Relaxed structures from a DFT study of the reaction SiCl4 → SiCl3* + Cl* (dissociative adsorption) on bare α-Al2O3(0001)

They can include metastable forms, forms that only their symmetry keeps from distorting, and reference structures, such as a clean host or a free molecule. Many lattices were held, and may come from another functional. Learned potentials proposed many of the starting structures, and made any amorphous part.

A slab (56 Al, 4 Cl, 84 O and 1 Si atoms), relaxed in r2SCAN+rVV10 with the first 35 atoms held:
145
Lattice="12.5758 0 0 -6.2879 10.891 0 0 0 25" pbc="T T F"
Al 0.001 0 6
Al 8.085 1.556 6
Al 3.594 3.112 6
Al -0.897 4.668 6
Al 7.187 6.224 6
Al 2.696 7.78 6
Al -1.796 9.335 6
O 11.002 0.59 6.137
O 1.299 1.069 6.137
O 3.871 1.453 6.137
O 6.511 2.146 6.137
O 9.383 2.625 6.137
O -0.621 3.009 6.137
O 2.019 3.702 6.137
O 4.892 4.181 6.137
O 7.464 4.565 6.137
O -2.472 5.258 6.137
O 0.401 5.737 6.137
O 2.972 6.121 6.137
O 5.612 6.814 6.137
O -4.091 7.293 6.137
O -1.519 7.677 6.137
O 1.121 8.369 6.137
O 3.994 8.848 6.137
O 6.565 9.233 6.137
O -3.37 9.925 6.137
O -0.498 10.404 6.137
O 2.074 10.789 6.137
Al 5.391 1.038 7.002
Al 0.899 2.594 7.002
Al 8.984 4.149 7.002
Al 4.492 5.705 7.002
Al 0.001 7.261 7.002
Al -4.491 8.817 7.002
Al 3.594 10.373 7.002
Al 2.695 0.52 7.282
Al 10.782 2.075 7.281
Al 6.288 3.631 7.281
Al 1.797 5.185 7.281
Al -2.694 6.742 7.281
Al 5.391 8.298 7.281
Al 0.899 9.854 7.28
O 4.278 0.063 8.28
O 6.791 0.561 8.28
O 9.594 0.933 8.28
O -0.215 1.618 8.277
O 2.3 2.116 8.278
O 5.103 2.489 8.28
O 7.869 3.175 8.28
O 10.38 3.674 8.275
O 0.613 4.046 8.277
O 3.382 4.734 8.276
O 5.894 5.229 8.28
O 8.695 5.601 8.28
O -1.113 6.286 8.28
O 1.401 6.785 8.28
O 4.206 7.158 8.281
O 6.973 7.842 8.28
O -3.089 8.339 8.281
O -0.286 8.712 8.28
O 2.481 9.398 8.281
O 4.995 9.896 8.28
O -4.776 10.264 8.276
Al 0.006 0.002 9.173
Al 8.085 1.557 9.175
Al 3.59 3.116 9.173
Al -0.898 4.662 9.17
Al 7.187 6.225 9.176
Al 2.696 7.778 9.176
Al -1.795 9.336 9.176
Al 5.388 1.039 9.576
Al 0.9 2.593 9.596
Al 8.983 4.15 9.575
Al 4.493 5.705 9.578
Al 0 7.258 9.573
Al -4.49 8.817 9.577
Al 3.596 10.374 9.573
O 8.376 0.104 10.476
O 11.174 0.476 10.476
O 1.113 0.962 10.459
O 3.882 1.661 10.476
O 6.683 2.031 10.476
O 9.197 2.535 10.477
O -0.623 3.224 10.455
O 2.206 3.595 10.459
O 4.708 4.091 10.477
O 7.477 4.772 10.478
O -2.303 5.143 10.476
O 0.216 5.644 10.474
O 2.986 6.328 10.476
O 5.787 6.7 10.475
O 8.3 7.2 10.476
O -1.504 7.884 10.477
O 1.291 8.252 10.477
O 3.808 8.759 10.478
O 6.581 9.438 10.476
O -3.198 9.81 10.478
O -0.684 10.313 10.476
Al 2.686 0.53 11.473
Al 10.794 2.079 11.468
Al 6.284 3.631 11.474
Al 1.795 5.171 11.473
Al -2.693 6.741 11.471
Al 5.395 8.301 11.473
Al 0.898 9.854 11.474
Al -0.888 4.657 11.745
Al 0.008 0.016 11.752
Al 8.087 1.558 11.752
Al 3.58 3.11 11.751
Al 7.187 6.224 11.755
Al 2.696 7.773 11.754
Al -1.799 9.34 11.755
O 6.968 0.448 12.618
O 9.61 1.141 12.61
O -0.389 1.54 12.606
O 2.458 2.009 12.61
O 5.107 2.7 12.616
O 7.683 3.078 12.62
O -2.012 3.558 12.624
O 0.624 4.234 12.605
O 3.191 4.633 12.624
O 6.069 5.114 12.619
O 8.709 5.811 12.62
O -1.296 6.187 12.609
O 1.578 6.662 12.617
O 4.218 7.366 12.617
O 6.787 7.747 12.618
O -2.914 8.225 12.619
O -0.277 8.924 12.617
O 2.293 9.3 12.615
O 5.179 9.787 12.615
O -4.767 10.483 12.625
O -2.202 10.863 12.619
Al 5.389 1.039 12.728
Al 8.984 4.149 12.718
Al 4.491 5.704 12.734
Al 0.003 7.262 12.704
Al -4.491 8.821 12.728
Al 3.597 10.369 12.7
Al 0.9 2.594 12.959
Cl 1.01 2.546 15.424
Cl -1.221 5.018 15.612
Cl 10.329 1.879 15.669
Si -0.814 3.157 16.228
Cl -0.524 3.102 18.223

A slab (56 Al, 4 Cl, 84 O and 1 Si atoms), relaxed in r2SCAN+rVV10 with the first 35 atoms held:
145
Lattice="12.5758 0 0 -6.2879 10.891 0 0 0 25" pbc="T T F"
Al 0.001 0 6
Al 8.085 1.556 6
Al 3.594 3.112 6
Al -0.897 4.668 6
Al 7.187 6.224 6
Al 2.696 7.78 6
Al -1.796 9.335 6
O 11.002 0.59 6.137
O 1.299 1.069 6.137
O 3.871 1.453 6.137
O 6.511 2.146 6.137
O 9.383 2.625 6.137
O -0.621 3.009 6.137
O 2.019 3.702 6.137
O 4.892 4.181 6.137
O 7.464 4.565 6.137
O -2.472 5.258 6.137
O 0.401 5.737 6.137
O 2.972 6.121 6.137
O 5.612 6.814 6.137
O -4.091 7.293 6.137
O -1.519 7.677 6.137
O 1.121 8.369 6.137
O 3.994 8.848 6.137
O 6.565 9.233 6.137
O -3.37 9.925 6.137
O -0.498 10.404 6.137
O 2.074 10.789 6.137
Al 5.391 1.038 7.002
Al 0.899 2.594 7.002
Al 8.984 4.149 7.002
Al 4.492 5.705 7.002
Al 0.001 7.261 7.002
Al -4.491 8.817 7.002
Al 3.594 10.373 7.002
Al 2.701 0.52 7.279
Al 10.788 2.082 7.277
Al 6.283 3.637 7.281
Al 1.796 5.184 7.282
Al -2.696 6.741 7.285
Al 5.393 8.289 7.285
Al 0.89 9.85 7.28
O 4.287 0.057 8.278
O 6.815 0.548 8.3
O 9.579 0.93 8.289
O -0.234 1.589 8.289
O 2.297 2.107 8.275
O 5.109 2.482 8.277
O 7.87 3.187 8.277
O 10.371 3.666 8.274
O 0.611 4.041 8.256
O 3.385 4.741 8.272
O 5.886 5.237 8.274
O 8.691 5.601 8.278
O -1.114 6.29 8.268
O 1.396 6.785 8.273
O 4.196 7.182 8.297
O 6.969 7.843 8.28
O -3.092 8.333 8.283
O -0.289 8.712 8.278
O 2.481 9.403 8.294
O 4.995 9.916 8.295
O -4.757 10.255 8.263
Al 8.075 1.603 9.152
Al 3.598 3.118 9.177
Al -0.895 4.675 9.155
Al 7.179 6.219 9.182
Al 2.662 7.762 9.198
Al -1.8 9.326 9.183
Al -6.218 10.86 9.166
Al 3.588 10.375 9.482
Al 5.374 1.019 9.592
Al 0.92 2.593 9.602
Al 8.985 4.166 9.61
Al 4.485 5.711 9.596
Al -0.015 7.256 9.591
Al -4.486 8.796 9.598
O 1.055 0.941 10.446
O 6.7 2.02 10.442
O -0.617 3.239 10.379
O 2.218 3.605 10.423
O -2.288 5.156 10.448
O 3.871 1.649 10.468
O 9.196 2.479 10.488
O 4.71 4.084 10.467
O 7.456 4.767 10.465
O 0.21 5.643 10.459
O 2.974 6.354 10.479
O 5.785 6.706 10.482
O 8.295 7.178 10.484
O -1.524 7.877 10.48
O 1.283 8.25 10.472
O 3.801 8.846 10.541
O 6.565 9.446 10.456
O -3.207 9.81 10.479
O -0.684 10.288 10.478
O 8.477 0.064 10.637
O 10.995 0.457 10.632
Al 10.886 2.178 11.367
Al 2.654 0.535 11.493
Al 6.266 3.641 11.473
Al 1.766 5.141 11.485
Al -2.705 6.71 11.486
Al 5.42 8.289 11.519
Al 0.856 9.804 11.538
Al 8.006 1.579 11.73
Al -0.888 4.661 11.741
Al -0.004 0.029 11.824
Al 3.535 3.094 11.757
Al 7.195 6.197 11.768
Al 2.661 7.741 11.811
Al -1.827 9.321 11.759
Al 3.581 10.304 12.035
O 10.508 3.535 12.51
O 0.61 4.183 12.541
O 6.894 0.457 12.572
O -0.416 1.59 12.571
O 2.387 2.007 12.558
O 5.088 2.693 12.602
O 7.682 3.078 12.604
O 3.181 4.631 12.608
O 6.061 5.103 12.631
O 8.705 5.757 12.635
O -1.317 6.16 12.633
O 1.54 6.638 12.639
O 4.213 7.34 12.615
O 6.799 7.727 12.638
O -2.933 8.202 12.627
O 2.285 9.298 12.602
O 5.137 9.783 12.583
O -4.781 10.463 12.641
O -2.232 10.841 12.631
O -0.315 8.888 12.651
Al 5.326 1.038 12.818
Al 4.482 5.684 12.8
Al -0.028 7.23 12.829
Al -4.495 8.81 12.818
O 9.459 1.018 12.939
Al 8.983 4.12 13.01
Al 0.881 2.603 13.241
Si 9.422 1.132 14.569
Cl 9.364 3.176 15.189
Cl 7.761 0.396 15.45
Cl 0.933 2.703 15.372
Cl 11.004 0.315 15.45

A slab (56 Al, 4 Cl, 84 O and 1 Si atoms), relaxed in r2SCAN+rVV10 with the first 35 atoms held:
145
Lattice="12.5758 0 0 -6.2879 10.891 0 0 0 25" pbc="T T F"
Al 0.001 0 6
Al 8.085 1.556 6
Al 3.594 3.112 6
Al -0.897 4.668 6
Al 7.187 6.224 6
Al 2.696 7.78 6
Al -1.796 9.335 6
O 11.002 0.59 6.137
O 1.299 1.069 6.137
O 3.871 1.453 6.137
O 6.511 2.146 6.137
O 9.383 2.625 6.137
O -0.621 3.009 6.137
O 2.019 3.702 6.137
O 4.892 4.181 6.137
O 7.464 4.565 6.137
O -2.472 5.258 6.137
O 0.401 5.737 6.137
O 2.972 6.121 6.137
O 5.612 6.814 6.137
O -4.091 7.293 6.137
O -1.519 7.677 6.137
O 1.121 8.369 6.137
O 3.994 8.848 6.137
O 6.565 9.233 6.137
O -3.37 9.925 6.137
O -0.498 10.404 6.137
O 2.074 10.789 6.137
Al 5.391 1.038 7.002
Al 0.899 2.594 7.002
Al 8.984 4.149 7.002
Al 4.492 5.705 7.002
Al 0.001 7.261 7.002
Al -4.491 8.817 7.002
Al 3.594 10.373 7.002
Al 2.695 0.518 7.28
Al 10.783 2.075 7.272
Al 6.284 3.634 7.282
Al 1.8 5.188 7.279
Al -2.696 6.744 7.283
Al 5.389 8.298 7.284
Al 0.898 9.849 7.282
O 4.276 0.059 8.289
O 6.786 0.55 8.282
O 9.589 0.93 8.269
O -0.211 1.622 8.265
O 2.308 2.118 8.277
O 5.099 2.482 8.281
O 7.874 3.173 8.284
O 10.378 3.671 8.284
O 0.624 4.055 8.259
O 3.382 4.732 8.276
O 5.891 5.223 8.278
O 8.692 5.599 8.283
O -1.113 6.298 8.274
O 1.398 6.792 8.282
O 4.204 7.15 8.272
O 6.972 7.839 8.282
O -3.092 8.337 8.286
O -0.291 8.717 8.289
O 2.472 9.407 8.292
O 4.992 9.894 8.273
O -4.774 10.262 8.272
Al 8.085 1.543 9.116
Al -0.883 4.69 9.147
Al 0.007 -0.001 9.155
Al 3.6 3.124 9.184
Al 7.175 6.221 9.18
Al 2.701 7.773 9.177
Al -1.802 9.33 9.19
Al 5.358 1.025 9.583
Al 0.942 2.591 9.57
Al 8.978 4.166 9.594
Al 4.482 5.706 9.588
Al 0.006 7.277 9.592
Al -4.499 8.81 9.587
Al 3.585 10.346 9.615
O 11.152 0.494 10.424
O 1.096 0.96 10.443
O 6.657 2.05 10.437
O -0.578 3.266 10.377
O 3.801 8.719 10.439
O 8.39 0.139 10.533
O 3.858 1.657 10.492
O 9.208 2.468 10.48
O 2.206 3.597 10.462
O 4.7 4.086 10.48
O 7.46 4.763 10.47
O -2.288 5.146 10.462
O 0.211 5.656 10.477
O 2.969 6.322 10.473
O 5.784 6.69 10.477
O 8.296 7.186 10.483
O -1.509 7.886 10.494
O 1.293 8.276 10.493
O 6.555 9.437 10.463
O -3.208 9.809 10.487
O -0.68 10.324 10.51
Al 10.894 2.144 11.209
Al 2.643 0.524 11.485
Al 6.263 3.65 11.472
Al 1.787 5.177 11.48
Al -2.709 6.727 11.489
Al 5.366 8.302 11.466
Al 0.944 9.848 11.544
Al 7.955 1.58 11.629
Al -0.911 4.668 11.735
Al 6.211 10.865 11.737
Al 3.548 3.098 11.774
Al 7.189 6.209 11.765
Al 2.689 7.8 11.751
Al -1.805 9.336 11.768
O -0.491 1.537 12.477
O 10.518 3.46 12.502
O 6.99 0.478 12.64
O 2.385 2.011 12.632
O 5.101 2.68 12.613
O 7.721 3.039 12.585
O 0.591 4.211 12.595
O 3.183 4.631 12.634
O 6.06 5.102 12.635
O 8.709 5.753 12.62
O -1.31 6.17 12.638
O 1.566 6.67 12.614
O 4.206 7.36 12.608
O 6.776 7.738 12.614
O -2.937 8.222 12.627
O -0.279 8.924 12.648
O 2.35 9.336 12.631
O 5.097 9.781 12.575
O -4.826 10.482 12.62
O -2.227 10.86 12.64
Al 5.378 1.019 12.77
Al 4.481 5.704 12.792
Al -0.01 7.255 12.771
Al -4.515 8.824 12.767
Al 0.797 2.558 12.968
Al 8.998 4.11 12.969
Al 3.695 9.887 13.591
O 9.837 0.78 14.029
Si 10.332 1.714 15.185
Cl -0.209 2.316 15.277
Cl 9.291 3.578 15.264
Cl 3.88 8.905 15.484
Cl 10.032 1.088 17.074

A slab (56 Al, 4 Cl, 84 O and 1 Si atoms), relaxed in r2SCAN+rVV10 with the first 35 atoms held:
145
Lattice="12.5758 0 0 -6.2879 10.891 0 0 0 25" pbc="T T F"
Al 0.001 0 6
Al 8.085 1.556 6
Al 3.594 3.112 6
Al -0.897 4.668 6
Al 7.187 6.224 6
Al 2.696 7.78 6
Al -1.796 9.335 6
O 11.002 0.59 6.137
O 1.299 1.069 6.137
O 3.871 1.453 6.137
O 6.511 2.146 6.137
O 9.383 2.625 6.137
O -0.621 3.009 6.137
O 2.019 3.702 6.137
O 4.892 4.181 6.137
O 7.464 4.565 6.137
O -2.472 5.258 6.137
O 0.401 5.737 6.137
O 2.972 6.121 6.137
O 5.612 6.814 6.137
O -4.091 7.293 6.137
O -1.519 7.677 6.137
O 1.121 8.369 6.137
O 3.994 8.848 6.137
O 6.565 9.233 6.137
O -3.37 9.925 6.137
O -0.498 10.404 6.137
O 2.074 10.789 6.137
Al 5.391 1.038 7.002
Al 0.899 2.594 7.002
Al 8.984 4.149 7.002
Al 4.492 5.705 7.002
Al 0.001 7.261 7.002
Al -4.491 8.817 7.002
Al 3.594 10.373 7.002
Al 2.696 0.517 7.28
Al 10.782 2.074 7.274
Al 6.285 3.634 7.281
Al 1.8 5.188 7.278
Al -2.697 6.744 7.283
Al 5.389 8.298 7.285
Al 0.898 9.849 7.282
O 4.276 0.059 8.286
O 6.789 0.55 8.282
O 9.591 0.93 8.272
O -0.21 1.622 8.269
O 2.308 2.118 8.277
O 5.102 2.482 8.279
O 7.876 3.172 8.284
O 10.38 3.669 8.286
O 0.623 4.054 8.262
O 3.381 4.73 8.277
O 5.89 5.224 8.277
O 8.693 5.599 8.28
O -1.112 6.296 8.273
O 1.398 6.79 8.28
O 4.203 7.15 8.271
O 6.97 7.842 8.282
O -3.093 8.338 8.284
O -0.291 8.715 8.286
O 2.472 9.408 8.29
O 4.992 9.897 8.277
O -4.776 10.266 8.276
Al 8.086 1.543 9.124
Al 0.006 0.001 9.163
Al 3.604 3.12 9.179
Al -0.886 4.69 9.151
Al 7.176 6.221 9.179
Al 2.699 7.775 9.174
Al -1.802 9.329 9.186
Al 5.366 1.023 9.582
Al 0.94 2.595 9.56
Al 8.978 4.164 9.596
Al 4.484 5.708 9.587
Al 0.003 7.275 9.591
Al -4.502 8.811 9.587
Al 3.588 10.349 9.619
O 11.155 0.504 10.439
O 6.664 2.044 10.436
O -0.574 3.259 10.393
O 3.8 8.719 10.438
O 8.393 0.135 10.536
O 1.095 0.975 10.46
O 3.864 1.656 10.483
O 9.209 2.465 10.481
O 2.202 3.594 10.468
O 4.703 4.083 10.476
O 7.459 4.766 10.463
O -2.286 5.148 10.456
O 0.211 5.653 10.477
O 2.97 6.32 10.47
O 5.782 6.694 10.476
O 8.294 7.189 10.479
O -1.514 7.884 10.489
O 1.291 8.27 10.485
O 6.554 9.445 10.466
O -3.209 9.81 10.482
O -0.681 10.316 10.501
Al 10.884 2.149 11.234
Al 2.656 0.515 11.476
Al 6.275 3.648 11.47
Al 1.79 5.183 11.475
Al -2.713 6.727 11.486
Al 5.361 8.306 11.47
Al 0.937 9.842 11.536
Al 7.962 1.571 11.644
Al -0.92 4.674 11.74
Al 2.688 7.793 11.746
Al 3.571 3.102 11.762
Al 7.187 6.213 11.762
Al -1.804 9.33 11.764
Al 6.207 10.868 11.753
O -0.493 1.539 12.526
O 10.51 3.473 12.497
O 6.977 0.469 12.632
O 2.423 2.003 12.623
O 5.11 2.681 12.61
O 7.719 3.044 12.572
O 0.59 4.221 12.604
O 3.186 4.63 12.626
O 6.06 5.104 12.631
O 8.706 5.756 12.612
O -1.312 6.175 12.638
O 1.565 6.664 12.612
O 4.203 7.358 12.61
O 6.773 7.745 12.612
O -2.94 8.223 12.623
O -0.284 8.919 12.644
O 2.33 9.316 12.623
O 5.077 9.791 12.571
O -4.823 10.484 12.617
O -2.224 10.854 12.634
Al 5.374 1.019 12.777
Al 0.836 2.56 12.833
Al 4.482 5.704 12.796
Al -0.008 7.253 12.78
Al -4.515 8.826 12.774
Al 8.991 4.114 12.986
Al 3.658 9.924 13.561
O 9.627 0.805 13.915
Si 9.94 1.605 15.241
Cl 9.167 3.626 15.246
Cl 3.931 9.023 15.485
Cl -0.652 1.904 15.648
Cl 9.035 0.98 16.93

A slab (56 Al, 4 Cl, 84 O and 1 Si atoms), relaxed in r2SCAN+rVV10 with the first 35 atoms held:
145
Lattice="12.5758 0 0 -6.2879 10.891 0 0 0 25" pbc="T T F"
Al 0.001 0 6
Al 8.085 1.556 6
Al 3.594 3.112 6
Al -0.897 4.668 6
Al 7.187 6.224 6
Al 2.696 7.78 6
Al -1.796 9.335 6
O 11.002 0.59 6.137
O 1.299 1.069 6.137
O 3.871 1.453 6.137
O 6.511 2.146 6.137
O 9.383 2.625 6.137
O -0.621 3.009 6.137
O 2.019 3.702 6.137
O 4.892 4.181 6.137
O 7.464 4.565 6.137
O -2.472 5.258 6.137
O 0.401 5.737 6.137
O 2.972 6.121 6.137
O 5.612 6.814 6.137
O -4.091 7.293 6.137
O -1.519 7.677 6.137
O 1.121 8.369 6.137
O 3.994 8.848 6.137
O 6.565 9.233 6.137
O -3.37 9.925 6.137
O -0.498 10.404 6.137
O 2.074 10.788 6.137
Al 5.39 1.038 7.002
Al 0.899 2.594 7.002
Al 8.984 4.149 7.002
Al 4.492 5.705 7.002
Al 0.001 7.261 7.002
Al -4.49 8.817 7.002
Al 3.594 10.373 7.002
Al 2.696 0.517 7.279
Al 10.781 2.074 7.276
Al 6.287 3.633 7.281
Al 1.801 5.189 7.277
Al -2.697 6.744 7.283
Al 5.389 8.299 7.285
Al 0.898 9.85 7.282
O 4.276 0.06 8.284
O 6.79 0.551 8.283
O 9.592 0.93 8.276
O -0.209 1.622 8.272
O 2.307 2.118 8.277
O 5.104 2.483 8.278
O 7.877 3.172 8.287
O 10.381 3.668 8.287
O 0.622 4.052 8.263
O 3.381 4.728 8.277
O 5.89 5.225 8.276
O 8.693 5.599 8.28
O -1.113 6.295 8.272
O 1.399 6.788 8.277
O 4.203 7.15 8.27
O 6.97 7.843 8.282
O -3.094 8.339 8.283
O -0.292 8.714 8.283
O 2.472 9.408 8.288
O 4.992 9.9 8.28
O -4.777 10.269 8.279
Al 8.086 1.544 9.137
Al 0.004 0.002 9.168
Al 3.606 3.117 9.177
Al -0.887 4.69 9.152
Al 7.178 6.221 9.179
Al 2.697 7.777 9.17
Al -1.802 9.33 9.184
Al 5.372 1.024 9.583
Al 0.937 2.596 9.556
Al 8.979 4.161 9.598
Al 4.486 5.707 9.584
Al 0 7.273 9.587
Al -4.503 8.813 9.586
Al 3.588 10.353 9.62
O 6.673 2.04 10.443
O -0.571 3.254 10.402
O 3.8 8.719 10.436
O 8.393 0.133 10.537
O 11.156 0.509 10.453
O 1.094 0.985 10.472
O 3.869 1.656 10.479
O 9.211 2.465 10.49
O 2.2 3.592 10.469
O 4.706 4.081 10.474
O 7.46 4.767 10.463
O -2.286 5.15 10.453
O 0.21 5.652 10.472
O 2.971 6.32 10.468
O 5.781 6.695 10.475
O 8.291 7.191 10.477
O -1.518 7.883 10.485
O 1.287 8.265 10.474
O 6.554 9.45 10.467
O -3.21 9.812 10.481
O -0.684 10.311 10.493
Al 10.879 2.152 11.256
Al 2.662 0.514 11.475
Al 6.283 3.643 11.47
Al 1.79 5.186 11.471
Al -2.715 6.73 11.482
Al 5.359 8.308 11.467
Al 0.924 9.84 11.521
Al 7.98 1.56 11.672
Al -0.921 4.681 11.739
Al 2.685 7.789 11.738
Al 3.582 3.106 11.758
Al 7.185 6.215 11.761
Al -1.807 9.329 11.762
Al 6.209 10.874 11.762
O 10.51 3.487 12.496
O 6.959 0.46 12.626
O -0.487 1.543 12.559
O 2.442 2.001 12.619
O 5.113 2.683 12.612
O 7.717 3.047 12.578
O 0.593 4.23 12.599
O 3.188 4.632 12.621
O 6.06 5.104 12.628
O 8.705 5.763 12.607
O -1.313 6.18 12.636
O 1.564 6.664 12.607
O 4.199 7.362 12.612
O 6.769 7.747 12.612
O -2.944 8.224 12.621
O -0.289 8.916 12.638
O 2.313 9.308 12.599
O 5.076 9.793 12.57
O -4.821 10.485 12.619
O -2.225 10.851 12.632
Al 5.367 1.021 12.787
Al 0.856 2.569 12.765
Al 4.483 5.706 12.786
Al -0.008 7.254 12.779
Al -4.518 8.827 12.775
Al 8.989 4.123 12.983
Al 3.629 9.964 13.502
O 9.533 0.868 13.713
Si 9.539 1.519 15.166
Cl 9.144 3.656 15.232
Cl 3.812 9.172 15.48
Cl 11.339 1.502 16.089
Cl 8.032 0.915 16.368
